Calculated properties

tetragonal strontium gold arsenide SrAuAs (I4$_{1}$md, #109) by r2SCAN => density of states N(E) averaged over approximately E$_{F}$ ± 0.2 eV 0.204 states/eV per atom
rhombohedral magnesium nickel boride Mg$_{2}$Ni$_{3}$B (R$\bar{3}$m, #166), Ni$_{\mathrm{Mg}}$[0], 24-atom supercell by r2SCAN => density of states N(E) averaged over approximately E$_{F}$ ± 0.4 eV 0.559 states/eV per atom
PdCo3SiGe3 (Cm) by TM => density of states N(E) averaged over approximately E$_{F}$ ± 0.4 eV 0.570 states/eV per atom
TiTaCo3Cu (R3m), neutral Ti-on-Ta antisite, 24-atom cell by optB88-vdW => density of states N(E) averaged over approximately E$_{F}$ ± 0.4 eV 1.380 states/eV per atom